compound, symmetry, case, method, remark, result
CuAgZn4In2Se8, Amm2, -, GGA-PBEsol, -, density 5.611 g/cm³; mean distance to the nearest neighbour 2.459 Å; lattice constant a 8.148 Å; lattice constant b 8.140 Å; lattice constant c 11.55 Å; mean distance from Cu to its 4 nearest neighbours 2.412 Å
HfRhSi, "P-62m, No. 189", -, GGA-PBE, -, formation energy -1.04 eV per atom
Cd5SeTe4, Cm, "Al substituting for Cd (site 3 of 5), 1 in 15", GGA-PBEsol, doubtful, net spin moment of the cell 0.174 μB; largest spin moment on one atom 0.010 μB
alpha-Ga2O3, -, "(0001) surface plane, 9.0 Å thin film", GGA-PBE, doubtful: it includes the strain energy of another functional's geometry, surface energy 1.57 J/m²
YScSiO5, C2, "neutral O vacancy (site 2 of 10), 32-atom cell, from the pure elements", r2SCAN+rVV10, doubtful: it includes the strain energy of another functional's geometry, formation energy 7.06 eV
Sb2Te3, -, "neutral Te(Sb) in a sheet, supercell size: 35 atoms", WC, doubtful, net spin moment of the cell 0.455 μB; largest spin moment on one atom 0.100 μB
La4Si3O12, "R-3m, No. 166", -, GGA-PBEsol, -, volume 10.7 Å³ per atom
CuPt-type In0.5Ga0.5As, -, -, MACE-MPA-0 (machine-learned potential), -, formation energy -0.27 eV per atom